| crystal | symmetry | case | functional | remark | result |
|---|---|---|---|---|---|
| (001) face of silicon (2×1 structure, rest of the surface covered with H) | - | band of the bend of SiH bonded to Cl and two Si (the higher in wavenumber of 2 such; one mode per cell) at the reacting site before the step Cl* + H* → HCl(g) (with both atoms from the first of two neighbouring top atoms that aren't dimerised (SiH-Cl and GeH-H); each site atom also has an outer H), lateral cell size 2.4 nm² | PBEsol | - | vibrational frequency in the harmonic approximation 714 1/cm |
| polar o-ZrO2 with 6.25% of the cations replaced by Y, placed by filling adjacent cation planes normal to its b axis in turn, and 1.56% of the O sites vacant for compensation | - | Pbcm-mediated uniform switching, O displaced through the metal planes, Zr30Y2O63 supercell, no external stress | PBEsol | the same calculation in r2SCAN+rVV10 missed its lab check; real films switch at far lower fields | ideal coercive field from the steepest point of the switching energy profile, forward 15.5 MV/cm; intrinsic coercive field from the maximum slope of the switching path, backward 15.4 MV/cm |
| hexagonal Ca1 Pb1 Zn1 | P63/mmc, hexagonal | r2SCAN-optimized geometry | HSE06 | - | a-axis ρ₀λ figure of merit in the constant-mean-free-path approximation 99.8 ×10⁻¹⁶ Ω m²; ρ₀λ product along c (constant mean free path approximation) 395 ×10⁻¹⁶ Ω m²; resistivity scaling figure of merit ρλ (constant-λ approximation, from orientation-averaged σ) 133 ×10⁻¹⁶ Ω m² |
| bare C54-TiSi2(001) | - | surface Ti atom (bonded to 8 Si, and to C of the adsorbate; level with the adsorbate-free surface's top heavy atom) beside intact adsorbed pyridine, coverage 0.64 per nm² | RPBE ΔSCF on r²SCAN+rVV10 geometries | its lab check passed, but had no case like this; the thin slab distorts; the surface is metastable, as it has a lower form | Ti 2p3/2 binding energy shift relative to the substrate peak 0.46 eV |
| an adatom of Ni on free-standing monolayer 2H-MoTe2 | - | - | rev-vdW-DF2 | the same atoms are lower as another defect; not checked against measurements | binding energy of the free neutral atom to the sheet (positive if bound) 3.11 eV |
| CO/RhSi(011) adlayer system with Si termination (MnP-type, b < a < c) | - | simulation cell of 1.58 nm² in the surface plane | rev-vdW-DF2 | not checked against measurements; at best metastable in rev-vdW-DF2 | average adsorption energy per adsorbate at a coverage of 12.6 nm⁻² (negative if bound) -0.71 eV |
| CH2F2 on Ir(211) | - | - | rev-vdW-DF2 | this method missed its lab check on binding energies | G_ads (harmonic), 10 Pa, 200 °C 0.79 eV; G_ads (harmonic), 10 Pa, 300 °C 1.00 eV; G_ads (harmonic), 10 Pa, 400 °C 1.20 eV |
| beta-Ga2O3 | - | substitutional Mn impurity at the Ga site, charge +1, spin 3/2, on the Ga site with 6 O at a mean 2.00 Å, about Cs symmetry, nucleus: O with 3 Ga at 1.89 to 2.13 Å and 1 Mn at 1.92 Å, 1.92 Å from the atom with the most spin | r²SCAN on HSE06 geometries | the sign means little, as η is near 1 | e²qQ/h for ¹⁷O 2.74 MHz |